{"compound": "CdInGaSe2Te2", "space_group": "No. 5", "system": "uniaxial strain ∥ [001]: -2.4%", "method": "PBEsol", "average volume per atom [Å^3/atom]": 30}